When the N-Si pair (N_O–Si_Ga) in monoclinic Ga2O3 is calculated with DFT-r2SCAN, the double donor level (2+/+) above Ev is -0.12 eV and the donor level (+/0) above Ev is 1.16 eV. When the (100) surface of HoMnSi [Pnma] (ending in Si over Mn) is calculated with DFT-r2SCAN, the surface energy per unit area is 1.76 J m⁻². We ran DFT-r2SCAN on the Rh–W antisite pair in hexagonal Rh3 W1 [P6_3/mmc] (charge: 0) and found that its formation energy of a close antisite pair is 1.32 eV. We ran r²SCAN+rVV10 with HSE06 band edges on Te vacancy in Ba4In2Te2Se5 [P4/mbm] (remark: further charges may be stable) and found that its emission FWHM at 300 K for hole capture in charge state -1 is 0.40 eV. When Sn2SeI2 [R-3m] is calculated with r²SCAN+rVV10, the out-of-plane distance between a layer's outermost nuclei is 7.22 Å, the monolayer strain on release from the crystal is 0.0 %, the layer-to-layer distance in the crystal is 10.53 Å and the minimum interatomic separation between neighbouring layers is 4.17 Å. We ran r²SCAN+rVV10 with HSE06 band edges on a F-for-Te substitution (F_Te) in tetragonal Cd1 Mg1 Te2 [I-42d] (at the defect's most favorable μ limit) and found that its formation energy (EF = Eg/2) is 1.66 eV. When C12H9Ag3As2N2O12 [P-1] is calculated with r²SCAN+rVV10, the shortest O–H bond length is 0.99 Å, the shortest C–H bond length is 1.08 Å, the shortest O–N bond length is 1.22 Å, the shortest C–O bond length is 1.33 Å, the shortest C–C distance is 1.38 Å and the shortest As–O bond length is 1.67 Å. We ran DFT-r2SCAN on orthorhombic Co1 Ga1 Mn2 (101) [Imm2] (terminated by half a layer of Mn, with Mn and Ga beneath and, on the other side, terminated by half a layer of Mn, with Co beneath) and found that its averaged surface energy E_surf is 1.97 J m⁻² and its average tensile surface stress (τ11 + τ22)/2 is 1.7 N/m. When cubic Co1 Pt3 (100) [Pm-3m] (CoPt-terminated, with 2 Pt beneath and, on the other side, terminated by 2 Pt, with CoPt beneath) is calculated with DFT-r2SCAN, the averaged surface energy E_surf is 2.17 J m⁻² and the average tensile surface stress (τ11 + τ22)/2 is 2.7 N/m. We ran DFT-r2SCAN on the (110) surface of Fe2MnSi [Fm-3m] (ending in Fe2MnSi over Fe2MnSi) and found that its surface energy per unit area is 2.29 J m⁻². When monoclinic Mn1 Ni2 Se3 [P2_1/m] is calculated with r²SCAN+rVV10, the total magnetic moment per atom is 0.00 Bohr magnetons per atom. We ran r²SCAN with HSE06 band edges on a Si-for-N substitution (Si_N) in rhombohedral Ba2 C6 Ca1 N6 O6 [R-3] (in equilibrium with the host's decomposition products) and found that its formation energy in the +3 charge state with the Fermi level at the valence band maximum is 2.89 eV, its formation energy in the +2 charge state with the Fermi level at the valence band maximum is 3.74 eV, its formation energy in the +1 charge state with the Fermi level at the valence band maximum is 5.85 eV, its formation energy in the 0 charge state with the Fermi level at the valence band maximum is 9.04 eV and its formation energy in the -1 charge state with the Fermi level at the valence band maximum is 12.40 eV. We ran r²SCAN with HSE06 band edges on an O-for-N substitution (O_N) in monoclinic Ga1 In3 N4 [Cm] (Wyckoff 2a, (x, y, z) = (0.43, 0, 0.1), μi fixed by the compound's decomposition products) (remark: further charges may be stable; Its formation energy is below zero at every Fermi level, so either the crystal takes up this defect in bulk, or a competing phase that would limit it isn't listed) and found that its formation energy (EF = Eg/2) is -0.97 eV. We ran DFT-r2SCAN on corundum-type Mg4Nb2O9 (0001) (Mg-terminated, with 3 O beneath) and found that its outward relaxation of surface Mg atoms relative to the slab center is -0.67 Å. When the C-Zr pair (C_Al–Zr_Al) in α-Al2O3 is calculated with DFT-HSE06 (remark: C_Al–Zr_Al(0) has rearranged away from the named sites), the metastable donor level (+/0) above Ev is 4.07 eV, the metastable donor level (+/0) below Ec is 4.03 eV, the metastable acceptor level (0/-) above Ev is 6.18 eV and the metastable acceptor level (0/-) below Ec is 1.93 eV. We ran DFT-r2SCAN on orthorhombic Ca3 In1 N3 (111) [Cmcm] (Ca-terminated, with CaN beneath, from the bulk band edges) and found that its electron affinity is 2.35 eV. When monoclinic In1 O5 Sr1 Ta1 (110) [C2/c] (O-terminated, with SrIn, O and O beneath, from the bulk band edges) is calculated with DFT-r2SCAN, the electron affinity is 2.74 eV. We ran r²SCAN+U on the (21-34) surface of TiNb3O6 [R-3] (ending in TiNb3O6 over TiNb3O6) and found that its electron work function is 3.22 eV. We ran DFT-r2SCAN on a neutral Ag vacancy (V_Ag) in hexagonal Ag1 Pb3 Zr5 [P6_3/mcm] (μ_Ag at the Ag-rich limit) and found that its formation energy before relaxation is 0.67 eV and its total moment difference (final − initial) is 0.0 μ_B. We ran DFT-HSE06 on monoclinic Gd2 Ge1 O5 (10-1) [P2_1/c] (O-terminated, with O and O beneath, from the bulk band edges) and found that its electron affinity is 1.78 eV. When a dilute C-for-Si substitution (C_Si) in tetragonal Hf3 Si2 [P4/mbm] is calculated with DFT-r2SCAN (remark: with a chemical potential of -1.33 eV for the replaced atom), the solution energy E_sol (elemental solute reference) is 1.08 eV. We ran r²SCAN with HSE06 band edges on F on Se's site in Zn2SeS [R3m] (in the growth that favours it most) and found that its formation energy (EF = Eg/2) is 0.97 eV. When a H interstitial (H_i) in monoclinic Ba4 Ga2 O7 [P2_1/c] is calculated with DFT-HSE06, the transition level (+/-) above Ev is 3.46 eV and the transition level (+/-) below Ec is 1.58 eV. We ran r²SCAN with HSE06 band edges on N on O's site in Sr2CaMoO6 [P21/c] (site 4e at 0.36 0.23 0.05) (remark: further charges may be stable) and found that its triple donor level (3+/2+) above Ev is 1.02 eV, its triple donor level (3+/2+) below Ec is 2.76 eV, its transition level (2+/-) above Ev is 2.02 eV and its transition level (2+/-) below Ec is 1.77 eV. We ran DFT-r2SCAN on orthorhombic B2 Cs1 O6 Ta1 (100) [Pmn2_1] (O-terminated, with O and B beneath, from the bulk band edges) and found that its electron affinity is 4.05 eV. We ran r²SCAN with HSE06 band edges on O on Br's site in Sr2CuO2Br [R-3m] (remark: further charges may be stable) and found that its acceptor level (0/-) above Ev is 1.18 eV and its acceptor level (0/-) below Ec is 3.00 eV. We ran r²SCAN+rVV10 with HSE06 band edges on Sn on the Na site (Sn_Na) in orthorhombic K3 Na2 P3 Sn1 [Cmce] (crystallographic site 8d, x/a = 0.24, y/b = 0, z/c = 0) and found that its free-to-bound emission linewidth at 300 K (electron capture in charge state +2) is 0.36 eV. We ran DFT-r2SCAN on monoclinic Ag3 Cr1 F7 (001) [Cm] (F-terminated, with 2 Ag beneath) and found that its electron work function is 6.01 eV. When a neutral O vacancy (V_O) in monoclinic Bi1 Lu1 O4 [C2/c] (8f site at (0.18, 0.28, 0.67), O-rich conditions) is calculated with DFT-r2SCAN, the E_f is 1.00 eV. We ran r²SCAN+rVV10 with HSE06 band edges on the Al self-interstitial (Al_i) in Al1 Sb1 and found that its N_unpaired (q = +1) is 0.00 and its N_unpaired (q = 0) is 1. We ran r²SCAN+U on the (10-2) surface of angelellite (Fe4O3(AsO4)2) [P-1] (O-terminated, with O and O beneath, from the bulk band edges) and found that its electron affinity is 5.02 eV. We ran DFT-HSE06 on monoclinic Mg2 Mn1 Te3 (010) [Cc] (MgMnTe2-terminated, with Mg2Te2 beneath, from the bulk band edges) and found that its ionization energy is 6.26 eV.